Simulation summary

RhCo2Pt (I-4m2), (100) surface, 7.4 Å film by DFT-r2SCAN => calculated electronic band gap 0.00 eV
NbRhO4, film with its surfaces parallel to the (001) planes, ≈13-Å-thick layer with the outermost O substituted by S, indices in the ordered crystal's lattice basis by HISS+SOC => calculated electronic band gap 1.49 eV
W4Cr5 (I4/mmm), (110) surface, 12.6 Å film by DFT-PBEsol => calculated electronic band gap 0.00 eV
Cu13Ni2 (P-1) by DFT-PBEsol => calculated electronic band gap 0.00 eV
Ti2Cd2Tl3CsO8 (P-4) by r2SCAN50+SOC => calculated electronic band gap 5.94 eV
RuPN (Pmn2_1) by DFT-PBEsol (remark: doubtful: the gap is so narrow that the bands may be crossed or inverted) => calculated electronic band gap 0.04 eV
Ni3Ge (I4/mmm), (100) surface, 5.4 Å film by DFT-PBEsol => calculated electronic band gap 0.00 eV
Fe3N2 (Pnma), (100) facet, 8.5-Å-thick slab by DFT-HSE06 => calculated electronic band gap 0.00 eV
MgCd2SSe2 (Immm), (010) surface, 11.0 Å film by HSEsol => calculated electronic band gap 1.40 eV
Bi2Sn2Ca (R-3m), (10-11) facet, 11.6-Å-thick slab by DFT (LDA) => calculated electronic band gap 0.00 eV
PdTiP (Pnma) by DFT-HSE06 => calculated electronic band gap 0.00 eV
Ga4InAs2Sb3 (I-4m2), (100) facet, 4.3-Å-thick slab by DFT-r2SCAN => calculated electronic band gap 0.76 eV
SrNaAs (F-43m), (110) facet, 7.6-Å-thick slab by rVV10 => calculated electronic band gap 0.50 eV
gadolinium indate (GdInO3) (Pnma) by DFT-HSE06 => calculated electronic band gap 4.22 eV
Cu2BeI4 (I-42m), (101) facet, 5.3-Å-thick slab by WC => calculated electronic band gap 2.70 eV
Fe8Mn3Si5 (Pm-3m) by DFT-PBEsol => calculated electronic band gap 0.00 eV